Calculated properties

## InSb2Te4 (R-3m), spin-orbit: if heavy
Eliashberg theory (on r²SCAN's linear response, with PBEsol's spin-orbit correction) results
r2SCAN superconducting coherence length in the clean limit, including any spin-orbit correction: 29 nm
r2SCAN pairing gap variation over the Fermi surface, with spin-orbit correction if any: 15 %
λ⟨ω²⟩ (r2SCAN, with any SOC correction): 71 meV²

## SrPb2Sn2 (Cmcm), spin-orbit: if heavy
Eliashberg theory (on r²SCAN's linear response, with PBEsol's spin-orbit correction) results
r2SCAN superconducting coherence length in the clean limit, including any spin-orbit correction: 108 nm
r2SCAN pairing gap variation over the Fermi surface, with spin-orbit correction if any: 14 %
λ⟨ω²⟩ (r2SCAN, with any SOC correction): 52 meV²

## ZrTa2 (P-3m1), spin-orbit: if heavy
Eliashberg theory (on r²SCAN's linear response, with PBEsol's spin-orbit correction) results
r2SCAN superconducting coherence length in the clean limit, including any spin-orbit correction: 10 nm
r2SCAN pairing gap variation over the Fermi surface, with spin-orbit correction if any: 23 %
λ⟨ω²⟩ (r2SCAN, with any SOC correction): 220 meV²

## Hg3Zr (Pm-3m), spin-orbit: if heavy
Eliashberg theory (on r²SCAN's linear response, with PBEsol's spin-orbit correction) results
r2SCAN superconducting coherence length in the clean limit, including any spin-orbit correction: 218 nm
λ⟨ω²⟩ (r2SCAN, with any SOC correction): 59 meV²

## Bi2Nb (I4/mcm), spin-orbit: if heavy
Eliashberg theory (on r²SCAN's linear response, with PBEsol's spin-orbit correction) results
r2SCAN superconducting coherence length in the clean limit, including any spin-orbit correction: 164 nm
r2SCAN pairing gap variation over the Fermi surface, with spin-orbit correction if any: 31 %
λ⟨ω²⟩ (r2SCAN, with any SOC correction): 112 meV²

## MoHf4N2 (I4/mmm), spin-orbit: if heavy
Eliashberg theory (on r²SCAN's linear response, with PBEsol's spin-orbit correction) results
r2SCAN superconducting coherence length in the clean limit, including any spin-orbit correction: 10 nm
r2SCAN pairing gap variation over the Fermi surface, with spin-orbit correction if any: 79 %
λ⟨ω²⟩ (r2SCAN, with any SOC correction): 518 meV²

## hexagonal TaB2, spin-orbit: if heavy
Eliashberg theory (on r²SCAN's linear response, with PBEsol's spin-orbit correction) results
r2SCAN superconducting coherence length in the clean limit, including any spin-orbit correction: 37 nm
r2SCAN pairing gap variation over the Fermi surface, with spin-orbit correction if any: 43 %
λ⟨ω²⟩ (r2SCAN, with any SOC correction): 1664 meV²

## Ca3SbO (Pm-3m), spin-orbit: if heavy
Eliashberg theory (on r²SCAN's linear response, with PBEsol's spin-orbit correction) results
r2SCAN superconducting coherence length in the clean limit, including any spin-orbit correction: 1842 nm
λ⟨ω²⟩ (r2SCAN, with any SOC correction): 196 meV²

## SnAu2Ge (Pmmn), spin-orbit: if heavy
Eliashberg theory (on r²SCAN's linear response, with PBEsol's spin-orbit correction) results
r2SCAN superconducting coherence length in the clean limit, including any spin-orbit correction: 351 nm
r2SCAN pairing gap variation over the Fermi surface, with spin-orbit correction if any: 52 %
λ⟨ω²⟩ (r2SCAN, with any SOC correction): 58 meV²

## ZrHfN2 (R-3m), spin-orbit: if heavy
Eliashberg theory (on r²SCAN's linear response, with PBEsol's spin-orbit correction) results
r2SCAN superconducting coherence length in the clean limit, including any spin-orbit correction: 52 nm
r2SCAN pairing gap variation over the Fermi surface, with spin-orbit correction if any: 47 %
λ⟨ω²⟩ (r2SCAN, with any SOC correction): 1164 meV²

## Hf3TiN4 (I4/mmm), spin-orbit: if heavy
Eliashberg theory (on r²SCAN's linear response, with PBEsol's spin-orbit correction) results
r2SCAN superconducting coherence length in the clean limit, including any spin-orbit correction: 35 nm
r2SCAN pairing gap variation over the Fermi surface, with spin-orbit correction if any: 35 %
λ⟨ω²⟩ (r2SCAN, with any SOC correction): 1098 meV²

## Sn4Ca (Cmcm), spin-orbit: if heavy
Eliashberg theory (on r²SCAN's linear response, with PBEsol's spin-orbit correction) results
r2SCAN superconducting coherence length in the clean limit, including any spin-orbit correction: 106 nm
r2SCAN pairing gap variation over the Fermi surface, with spin-orbit correction if any: 21 %
λ⟨ω²⟩ (r2SCAN, with any SOC correction): 87 meV²